Computed values

DFT-r2SCAN predicts that Ca2Ti2MnO8 in C2/m, monoclinic (+1% biaxial strain parallel to (001)) has a largest spin moment on one atom of 2.497 μB.
revPBE predicts that NaLaVO4 in I4mm, tetragonal (ferromagnetically ordered) has a largest spin moment on one atom of 0.741 μB.
PBE+U predicts that EuNi5As3 in Cmcm, orthorhombic has a largest spin moment on one atom of 6.710 μB.
DFT-PBE predicts that Heusler VNi2Sn in Fm-3m, cubic (remark: not the ground state) has a largest spin moment on one atom of 0.712 μB.
DFT-r2SCAN predicts that LiSrTiH6 in F-43m has a largest spin moment on one atom of 0.792 μB.
LDA (VWN) predicts that ReMoSSe3 in P3m1, trigonal (remark: doubtful) has a largest spin moment on one atom of 0.000 μB.
DFT-PBEsol predicts that CsFeS2 in Immm, orthorhombic (ε_biax = +3% in the (001) plane, all other strains zero) has a largest spin moment on one atom of 2.849 μB.
LAK predicts that Ti3VO8 in C2/m, monoclinic (+1.5% biaxial strain parallel to (100)) has a largest spin moment on one atom of 0.967 μB.
DFT-r2SCAN predicts that Mg2CoZn2O5 in R-3m, rhombohedral has a largest spin moment on one atom of 2.660 μB.
DFT-r2SCAN gives Cd2MnO4 in Fmmm, orthorhombic a largest spin moment on one atom of 2.690 μB.
DFT-PBE predicts that ordered FeS0.5Se0.5 in P2_1/m, monoclinic (-1% strain applied along the [100] axis) has a largest spin moment on one atom of 2.626 μB, an energy relative to the unstrained cell of 0.363 meV/atom and a uniaxial stress, positive in tension of -0.763 GPa.
DFT-r2SCAN gives Ca2Ni3O5 in Immm a largest spin moment on one atom of 1.580 μB.
DFT-r2SCAN gives Ba2Mn3F10 in C2/m, monoclinic a largest spin moment on one atom of 4.610 μB.
DFT-HSE06 gives Ba4AlFeNb2O12 in Amm2 (+3% uniaxial strain along [010]) a largest spin moment on one atom of 4.195 μB.
DFT-PBEsol predicts that PbSrFeBiO6 in F-43m (remark: not the ground state) has a largest spin moment on one atom of 2.410 μB.
DFT (LDA) gives FeAl2F9 in P-3m1, trigonal (-1% biaxial strain parallel to (0001)) a largest spin moment on one atom of 4.311 μB.